Simulation summary

* In$_5$GaTe$_5$Se, ultrathin sheet: DFT-PBE (remark: doubtful: it includes the strain energy of another functional's geometry) enthalpy of mixing from the two-dimensional end members In$_5$GaSe$_6$ and In$_5$GaTe$_6$ of the same structure type 11.75 meV/atom
* In5GaTeSe5, sheet: SCAN (remark: doubtful: it includes the strain energy of another functional's geometry) enthalpy of mixing from the two-dimensional end members In$_5$GaSe$_6$ and In$_5$GaTe$_6$ of the same structure type 6.850 meV/atom